Calculated properties

formula	symmetry	theory	intrinsic thermopower along the most conductive direction at 300 K [uV/K]	intrinsic thermopower along the most conductive direction at 600 K [uV/K]	intrinsic thermopower along the most conductive direction at 900 K [uV/K]	thermopower S at 300 K (undoped, direction of second-highest electrical conductivity) [uV/K]	thermopower S at 600 K (undoped, direction of second-highest electrical conductivity) [uV/K]	thermopower S at 900 K (undoped, direction of second-highest electrical conductivity) [uV/K]
OsGe2	No. 12	HSE06 + spin-orbit coupling	317	211	177	-44	-58	-72